First-principles data

crystal & symmetry & system & functional & remark & result \\
\hline
La5Cu4As4O4Cl2 & I4/mmm, no. 139 & r2SCAN-relaxed structure & LAK & - & ballistic conductance per area (across the (001) plane) 0.00035 ×10¹⁵ S/m²; ballistic conductance per area (across the (100) plane) 0.170 ×10¹⁵ S/m²; ballistic conductance per area (across the (110) plane) 0.149 ×10¹⁵ S/m²; ballistic conductance per area (across the (101) plane) 0.169 ×10¹⁵ S/m²; ballistic conductance per area (across the (111) plane) 0.148 ×10¹⁵ S/m² \\
Lu2Ni2In & Cmmm, no. 65 & axes labelled so that a is shorter than b & r2SCAN meta-GGA & not checked against measurements & ballistic conductance per area (across the (001) plane) 0.547 ×10¹⁵ S/m²; ballistic conductance per area (across the (100) plane) 0.629 ×10¹⁵ S/m²; ballistic conductance per area (across the (010) plane) 0.314 ×10¹⁵ S/m²; ballistic conductance per area (across the (110) plane) 0.623 ×10¹⁵ S/m²; ballistic conductance per area (across the (101) plane) 0.681 ×10¹⁵ S/m²; ballistic conductance per area (across the (011) plane) 0.552 ×10¹⁵ S/m² \\
La3Rh4Ge4 & Immm, no. 71 & crystal structure from r²SCAN, cell edges a, b, c in order of increasing length & HSE06 hybrid DFT & - & ballistic conductance per area (across the (001) plane) 0.183 ×10¹⁵ S/m²; ballistic conductance per area (across the (100) plane) 0.373 ×10¹⁵ S/m²; ballistic conductance per area (across the (010) plane) 0.337 ×10¹⁵ S/m²; ballistic conductance per area (across the (110) plane) 0.352 ×10¹⁵ S/m²; ballistic conductance per area (across the (101) plane) 0.372 ×10¹⁵ S/m²; ballistic conductance per area (across the (011) plane) 0.335 ×10¹⁵ S/m² \\